At the r²SCAN ΔSCF on r²SCAN+rVV10 geometries level, a surface Y atom (bonded to 6 O, and to O of the adsorbate; 1.5 Å below the adsorbate-free surface's top heavy atom) beside reacted acetic acid (split into C2H3O2 (on Y) and H (on O)) on hydroxyl-terminated bixbyite Y2O3(111) with 3.1 bridging OH groups per square nanometer (adsorbed at a surface density of 0.52 × 10¹⁴ per cm²) (remark: its lab check passed, but had no case like this; other products may be lower; less sure for a transition metal in a compound) shows an Y 3d5/2 CLS relative to the substrate component of 0.50 eV, an initial-state term of ΔEB(Y 3d5/2) relative to the substrate line of 0.50 eV and an Y 3d5/2 core-level shift from the substrate line (final-state part only) of 0.00 eV.